Calculated properties

We ran HSE06 ΔSCF on r2SCAN+rVV10 geometries on an I atom (bonded to Ti, and to Al of the surface; I-Ti 2.88 Å, I-surface Al 2.61 Å) of intact adsorbed TiI4 on bare α-Al2O3(0001) (coverage 0.73 per nm²) (remark: not checked against measurements; partly dissociated, with a bond stretched by over 18%; at best metastable, as a reacted form is lower) and found that its core-level I 3d5/2 binding-energy shift (relative to I bonded to Ti in gaseous titanium tetraiodide) is -1.02 eV.
We ran ωB97M-V//ωB97X-D3(BJ) on the gas-phase protolysis SiH3N(CH3)2 + CH3CH(CH3)OH → SiH2(N(CH3)2)(OCH(CH3)2) + H2 and found that its Eckart tunneling correction factor for the highest transition state at 100 °C is 3.2, its Eckart tunneling correction factor for the highest transition state at 200 °C is 1.9, its Eckart tunneling correction factor for the highest transition state at 300 °C is 1.5 and its Eckart tunneling correction factor for the highest transition state at 400 °C is 1.4.
We ran HISS on V_O near the nitrided SiO2/polar-face 4H-SiC interface (SiO2/Si-face 4H-SiC(0001) after nitridation, within the amorphous SiO2 layer 2.0 Å from interface 1, bonded neighbors of the site: 2 Si) (remark: one site in one model; the carrier is trapped on other atoms nearby; its rebonding leaves an atom further out short of a bond; the same calculation in HSE06 missed its lab check) and found that its (+2/+1) charge transition level above the VBM of 4H-SiC is 1.60 eV and its (+1/0) charge transition level above the VBM of 4H-SiC is 2.65 eV.
When the conversion of adsorbed CH3OH to adsorbed CH2OH plus adsorbed hydrogen on Ru(0001) covered beforehand by 0.6 p-cymene per nm² (1.59 nm² cell, cymene: p-cymene) is calculated with optB88-vdW//rev-vdW-DF2 (remark: the same calculation in rev-vdW-DF2 missed its lab check on clean surfaces' barriers; the clean surface's cell may differ in width), the transition-state energy relative to that on the clean surface, both referenced to the gas phase is 0.07 eV.
We ran harmonic transition-state theory on rev-vdW-DF2 on the reaction (CH3)3CNH2* → CH3C(CH2)(CH3)NH2* + H* on Ir(111) precovered with 7.8 CO per nm² (1.03 nm² cell) (remark: this method missed its lab check on clean surfaces' barriers; the layer rearranges into a higher form than its reference, and a lower one may exist; may be too fast, as any rise to the separated fragments isn't counted) and found that its log10 of the forward rate coefficient in s⁻¹ at 200 °C is 1.4, its log10 of the forward rate coefficient in s⁻¹ at 300 °C is 3.3, its log10 of the forward rate coefficient in s⁻¹ at 400 °C is 4.7 and its decadic logarithm of the reactive sticking coefficient at 300 °C in the absence of blocking by the layer is -8.4.
When IrF6 on Al/Ir-terminated IrAl(110) with 6.8 preadsorbed CH3 per nm² (simulation cell of 1.02 nm² in the surface plane) is calculated with rev-vdW-DF2 (remark: an adsorbed state may be short-lived), the adsorbate net charge from Bader charge analysis is -2.31 e, the ΔWF on adsorption is 1.59 eV and the highest unscaled harmonic adsorbate frequency ω_max is 617 cm^-1.
When an In atom (bonded to 6 O; 2.65 Å from the defect) at interstitial H (charge +1; as a hydroxyl; nearest metals Zn at 2.5 Å, In at 2.6 Å, In at 2.6 Å, In at 2.7 Å and In at 3.1 Å) in indium zinc oxide (amorphous, 1 In per 1 Zn) is calculated with HSE06 on r2SCAN geometries (remark: such values missed their lab check, which had only other elements; a learned potential made the glass; includes a lasting rearrangement of the glass), the nuclear quadrupole interaction constant C_Q(¹¹⁵In) is -171 MHz.
We ran RPBE//r2SCAN+rVV10 on the etch step (*Si)2(*SiBr)SiBr + NH3(g) → (*Si)2(*SiBr)Si(NH2) + HBr(g) (NH3 replacing Br) on Br/Si(100)-(2×1) with Br-Si-Si-Br dimers (periodic slab with a lateral area of 1.18 nm²) (remark: r2SCAN+rVV10 missed its lab check on barriers) and found that its reaction barrier measured from the adsorbed initial state is 0.85 eV, its ΔETS vs. isolated reactants is 0.92 eV, its reverse activation barrier with respect to the adsorbed final state is 0.47 eV and its effective barrier (largest energy rise from an earlier to a later state along the pathway, including desorption) is 0.92 eV.
When monoclinic (P21/c) Hf0.5Zr0.5O2 with Se on 3.12% of the anion sites (stress-free, one quasi-random Hf16Zr16O62Se2 cell) is calculated with HSE06 on r2SCAN+rVV10 geometries (remark: not checked against measurements), the highest occupied state relative to that of the ferroelectric Pca2_1 phase (anion alignment) is -0.02 eV and the CBO with respect to the polar Pca21 phase, aligned at the anions is -0.06 eV.
When the Ni_Rh defect in rhodium monosilicide (No. 62) (chemical-potential range limited by precipitation of the pure elements or by vacancies forming spontaneously, without other compounds as competing phases) is calculated with RPBE on r2SCAN geometries (remark: not checked against measurements), the dissolution energy of Ni from bulk Ni (Rh-rich) is 0.70 eV and the dissolution energy of Ni from bulk Ni (Si-rich) is -0.88 eV.
We ran rev-vdW-DF2//r2SCAN+rVV10 on the reaction SiH4(g) + H* → SiH3* + H2(g) (exchange with a surface group; the molecule's Si atom gives one of its own H atoms to the leaving group, and takes the surface's) at a surface Si atom on 3C-SiC(001)-2×1:H (1.52 nm² slab cell) (remark: not checked against measurements) and found that its adsorption energy before reaction (negative if bound) is -0.17 eV, its reaction energy with both reactants and products at infinite separation is 0.06 eV, its reaction energy from separated reactants to adsorbed products, before desorption is 0.04 eV and its E_des (product) is 0.02 eV.
We ran rev-vdW-DF2 on SiH3SiHSiH3 adsorbed on Ni/Si-terminated NiSi(111) precovered with 1.9 dmap per nm² (1.54 nm² cell, dmap: 1-dimethylamino-2-propoxide) (remark: this method missed its lab check on clean surfaces; the layer has a lower arrangement that the search missed; the clean surface's cell may differ in width) and found that its ΔΔE_ads vs. clean surface (positive = weaker binding) is 0.34 eV.
We ran PBEsol on wurtzite-type AlN with boron substituted on 8.33% and yttrium on 8.33% of the cation sites (zero stress, single Al40B4Y4N48 SQS, homogeneous polarization switching via the nonpolar h-BN-like phase) (remark: not checked against measurements) and found that its transition-state energy for polarization switching, relative to the initial polar state is 236.2 meV per formula unit and its energy of the polarization-reversed state with respect to the starting state, for a fixed dopant arrangement is -10.2 meV per formula unit.
When inward transport of atomic carbon at the Al3Ta (110) facet terminated by aluminum (1.4 × 10¹⁴ C atoms/cm², from the preferred adsorption site to the preferred site up to 2.15 Å below the surface) is calculated with BEEF-vdW + harmonic transition-state theory on rescaled rev-vdW-DF2 geometries and vibrations (remark: not checked against measurements), the log₁₀ rate constant (s⁻¹) at 200 °C is 0.7, the log₁₀ rate constant (s⁻¹) at 300 °C is 2.9 and the log₁₀ rate constant (s⁻¹) at 400 °C is 4.4.
When a free-standing (111) film of 5 cation layers cut from cubic (Fm-3m) HfO2 (with 2 H2O taken up on each face per 44 Å² cell) is calculated with LDA on r2SCAN+rVV10 geometries (remark: not checked against measurements; the film left that phase as it relaxed, and what it became depends on the search), the surface excess energy per unit area relative to the parent crystal and gaseous H2O at 0 K, averaged over both sides is -0.023 J m-2 and the ΔE vs. bulk m-phase (P21/c) and free H2O at 0 K is 159.6 meV per cation.
We ran LAK on r2SCAN geometries on a Zn atom (bonded to 4 O; 2.15 Å from the defect) at an O vacancy with one H 3.1 Å away (charge -1; as H on metal; the missing O was bonded to 1 Ga and 2 Zn; the metals nearest to the vacant site are Zn at 1.6 Å, Ga at 1.6 Å, Zn at 2.2 Å, Zn at 2.6 Å and In at 3.3 Å) in amorphous In-Ga-Zn-O (In:Ga:Zn = 2:1:1) (remark: such values missed their lab check; a learned potential made the glass; the structure isn't a minimum in HSE06; it may ionize in a larger cell; metals trap two of the electrons, and in HSE06 such forms are almost never as stable as charge +1) and found that its C_Q (e²qQ/h) of ⁶⁷Zn is -27.8 MHz.
When gaseous PtCp2 (name: bis(cyclopentadienyl)platinum) is calculated with binary-encounter-Bethe (BEB) theory on G0W0 levels//ωB97X-D3(BJ) (remark: not checked against measurements), the total electron ionization cross section at 50 eV is 32.2 Å², the total electron ionization cross section at 70 eV is 33.5 Å², the total electron ionization cross section at 100 eV is 32.2 Å², the total electron ionization cross section at 200 eV is 25.2 Å², the total electron ionization cross section at 500 eV is 14.7 Å² and the total electron ionization cross section at 1000 eV is 8.90 Å².
We ran ωB97M-V/SMD//B3LYP-D4 on the aqueous oxidation of the Si-Sb bond of Si(OH)3-SbH2 (a cluster model of antimony-doped silicon) by H2O2 (1 M etchant, +3 explicit H2O, multi-step oxidation) (remark: this method missed its lab check) and found that its Eel(reactant complex) − Eel(separated reactants) is -43.7 kJ mol⁻¹, its Eel(TS1) − Eel(separated reactants) for Si–O bond formation with H transfer is 10.9 kJ mol⁻¹, its ΔEel(separated reactants → intermediate adduct) is 6.2 kJ mol⁻¹, its ZPE-uncorrected electronic energy of TS2 relative to separated reactants, Sb-O forming, Si-Sb and O-O breaking plus H transfer is 37.0 kJ mol⁻¹ and its relative electronic energy of the product complex (separated reactants set to zero) is -485.0 kJ mol⁻¹.
When the reaction SiHC(CH3)(NCH3)2* → Me-amd* + SiH* on Co(0001) (Me-amd: N,N'-dimethylacetamidinate) is calculated with harmonic transition-state theory on r2SCAN+rVV10//rev-vdW-DF2 (remark: the same calculation in rev-vdW-DF2 missed its lab check on barriers; the saddle has no imaginary mode on a rigid slab; its magnetic state may differ from rev-vdW-DF2's), the log10 of the reverse rate constant in s⁻¹ at 300 °C, per site at unit coverages is -3.1.
We ran HSE06 on r2SCAN+rVV10 geometries on P21/c Hf0.5Zr0.5O2 co-doped with 6.25% Al and 6.25% Gd on the cation sublattice, charge-compensated by vacancies on 3.12% of O sites (0 GPa, Hf14Zr14Al2Gd2O62 quasirandom supercell, single configuration) (remark: not checked against measurements; a more distorted form of the stress-free monoclinic phase is lower; 4f levels left out) and found that its computed bandgap (counting any defect levels) is 5.37 eV.
When the Bi_Ga defect in beta-gallium sesquioxide (charge +1, spin 1/2, on the Ga site with 6 O at a mean 2.00 Å, about Cs symmetry, nucleus: O with 3 Ga at 1.89 to 2.13 Å and 1 Bi at 2.20 Å, 2.2 Å from the atom with the most spin) is calculated with HSE06 (remark: the sign means little, as η is near 1), the nuclear quadrupole coupling constant of ¹⁷O is -1.85 MHz and the EFG asymmetry (Vxx − Vyy)/Vzz is 0.93.
When oxygen vacancy in amorphous indium–aluminum oxide (In:Al atomic ratio 2:1) (site-averaged) is calculated with r2SCAN (remark: a learned potential made the glass; not checked against measurements; the RPA puts such levels lower in energy; leaves out sites that trap nothing, so probably too deep for the whole film; some of its traps are shallow in r2SCAN, and may ionise in a larger cell), the (2+/0) level's depth below the conduction band minimum is -0.38 eV, the EC − ε(+2/0) after any downhill hop in each charge state is -0.46 eV and the ε(+2/0) below the CBM, with both charge states at the same site is -0.03 eV.
We ran ωB97X-D3(BJ) on the TS of the ligand exchange Sn(CH3)4(g) + SiH2Cl2(g) → Sn(CH3)3Cl(g) + SiH2ClCH3(g) (on the singlet potential energy surface) and found that its absolute frequency of the imaginary mode is 27 cm^-1, its tin–silicon interatomic distance for the additional bond joining the reactants is 3.02 Å, its Mayer bond order for the additional inter-reactant Sn-Si bond is 0.14 and its Hirshfeld charge of the first reactant fragment is 0.40 e.
We ran r2SCAN on an O atom (bonded to 3 Zn; 3.59 Å from the defect) at interstitial H (charge -1; as a hydroxyl; nearest metals Zn at 2.5 Å, Zn at 2.5 Å, Zn at 3.3 Å, Zn at 3.4 Å and Zn at 3.6 Å) in amorphous Ga-Zn oxide (Ga:Zn = 1:5) (remark: not checked against measurements; a learned potential made the glass; it may ionize in a larger cell; metals trap two of the electrons, and in HSE06 such forms are almost never as stable as charge +1; without the cell's charged background, about 0.2 eV higher per unit of positive charge; with the core hole its sign may differ) and found that its initial-state O 1s core-level binding energy shift relative to the O average in the defect-free film is -0.49 eV and its initial-state contribution to the O 1s binding energy shift, referenced to the same atom with no defect present is 0.05 eV.
When an O atom (bonded to 1 Ga and 2 Zn; 2.62 Å from the defect) at an O vacancy with one H 3.8 Å away (charge -1; as H on metal; the missing O was bonded to 2 Ga and 1 Zn; the metals nearest to the vacant site are Zn at 1.7 Å, Ga at 1.8 Å, Zn at 2.1 Å, Zn at 2.4 Å and Zn at 2.8 Å) in gallium zinc oxide (amorphous, 1 Ga per 2 Zn) is calculated with r2SCAN (remark: such values missed their lab check; a learned potential made the glass; metals trap two of the electrons, and in HSE06 such forms are almost never as stable as charge +1), the nuclear quadrupole coupling constant C_Q of ¹⁷O is 4.05 MHz and the electric-field-gradient (EFG) asymmetry η is 0.68.
When an O atom (bonded to 3 In; to 3 In and 1 Ga without the defect; 2.65 Å from the defect) at an O vacancy (charge +2; the missing O was bonded to 4 In; nearest metals In at 2.3 Å, In at 2.4 Å, In at 2.6 Å, In at 2.7 Å and Ga at 3.3 Å) in amorphous In-Ga-Zn-O (In:Ga:Zn = 3:2:1) is calculated with HSE06 on r2SCAN geometries (remark: such values missed their lab check; a learned potential made the glass; the structure isn't a minimum in HSE06), the nuclear quadrupole coupling constant C_Q of ¹⁷O is 3.48 MHz.
We ran LDA on wurtzite AlN with Be on 4.17% of the cation sites and Si on 4.17% of the cation sites (stress-free, one quasi-random Al44Be2Si2N48 cell, lowest unconstrained path found for polarization reversal in 48 formula units) (remark: not checked against measurements) and found that its transition-state energy for polarization switching, relative to the initial polar state is 89.8 meV per formula unit.
When the aqueous oxidation of the Si-B bond of SiH2(OH)-BH3⁻ (a cluster model of boron-doped silicon) by peracetic acid with HF (3 extra waters included explicitly, relative to the preassociated etchant at 1 M, single-step oxidation path) is calculated with ωB97M-V/SMD//B3LYP-D4 (remark: this method missed its lab check; another of the molecules may react from a side branch more easily), the ΔG‡ component at 25 °C from the electronic energy in vacuum is -7.8 kJ mol⁻¹, the solvation contribution to the Gibbs free energy of activation (implicit solvent, 25 °C) is 51.9 kJ mol⁻¹, the ΔZPVE term in ΔG‡ (25 °C) is 3.3 kJ mol⁻¹, the thermal enthalpy contribution to the Gibbs free energy of activation at 25 °C is -1.6 kJ mol⁻¹ and the entropy term (-TΔS) of the free energy barrier at 25 °C is 53.4 kJ mol⁻¹.
When Al(CH3CH(CH2)CH3)2F adsorbed on Al-terminated D0₂₃-ZrAl3(110) is calculated with rev-vdW-DF2 (remark: this method missed its lab check; some starts fell apart, so it may be short-lived), the adsorption energy (negative values indicate binding) is -1.78 eV and the formation energy referenced to solid Al and gas-phase CH4, HF and H2 is 2.02 eV.
When the Σ3 (111)[1-10] symmetric tilt CSL boundary in CsCl-type RuAl with Ru substituted by Mo (energetically preferred site, 0.62 nm² of boundary area per solute atom) is calculated with r2SCAN, the nearest Ru neighbour distance from the Mo solute is 2.35 Å, the nearest Al neighbour distance from the Mo solute is 2.60 Å, the Bader charge on the Mo solute atom is 0.07 e, the Hirshfeld magnetic moment of the molybdenum solute is 0.00 μB and the volume of the Voronoi polyhedron around the Mo solute is 14.0 Å3.
When a shorted capacitor of tetragonal (P4mm) PbZr0.5Ti0.5O3 (001) between V(001) electrodes (16 cation planes thick, ending in (Zr,Ti)O2 below and PbO above, ordered alloy, bcc V strained to fit the film, single domain) is calculated with r2SCAN+rVV10 (remark: not checked against measurements; the electrode is strained by up to 5.3%; a band edge is near the Fermi level in r2SCAN+rVV10, so carriers may spill into the film; an interface reacted; carriers spilled into the film in r2SCAN+rVV10, so barriers and fields reflect a pinned band edge, not the interface; such voltages were far off in lab checks, mostly with the wrong sign), the Vbi at D = 0 (top electron barrier minus bottom) is 1.10 V.
We ran HSE06 on r2SCAN geometries on an H on metal at interstitial H (charge -1) in amorphous In-Ga-Zn-O (In:Ga:Zn = 3:1:2) (remark: such values missed their lab check, which had only other elements; a learned potential made the glass; some sites aren't minima in HSE06; some sites include a lasting rearrangement of the glass; most sites probably have a lower form) and found that its magnitude of the ²H NQCC C_Q, 28-site average is 0.058 MHz, its minimum magnitude of the ²H quadrupolar coupling constant C_Q over 28 sites is 0.028 MHz, its largest ²H NMR quadrupolar coupling magnitude C_Q in a set of 28 sites is 0.079 MHz, its SD (1σ) of abs(C_Q) for ²H over 28 sites is 0.014 MHz and its average absolute quadrupolar coupling constant C_Q of H-2, 3 sites bonded to 2 In is 0.056 MHz.